Calculated properties

hybrid DFT (HSE06) run on (1 1 0) cubic GeIn4S4 surface (Pa-3, No. 205), outermost layer half a plane of In2Ge2S2, subsurface In, from the bulk band edges finished: CBM depth below vacuum = 4.30 eV
DFT (r2SCAN) run on (1 1 1) tetragonal Fe2PtRh surface (P4/mmm, No. 123), outermost layer Fe2PtRh, subsurface Fe2PtRh finished: vacuum work function = 4.83 eV